Calculated properties

Crystal & Case & Method & Remark & log10(k/s⁻¹) from the adsorbed state at 300 °C \\
\hline
(2×1) dimer reconstruction of silicon (100) bearing one chemisorbed hydrogen atom on each dimer atom & reaction Si-H* + SiH4 → Si-SiH3* + H2 (ligand exchange on a hydrogen-ended surface), in-plane supercell area of 1.18 nm² & transition-state theory on r2SCAN+rVV10 & not checked against measurements & -9.4 \\